DFT results

Calculations on Mn_Zr in m-ZrO2 (charge +1, spin 2, about C1 symmetry, nucleus: Zr with 7 O at 2.04 to 2.28 Å, 3.14 Å from the atom with the most spin) with DD-PBE0 on HSE06 geometries (remark: hardly checked against measurements for such a metal; the isotropic part lacks core polarization) yield an axial hyperfine parameter b of ⁹¹Zr (defined by A∥ = a + 2b) of -0.51 MHz.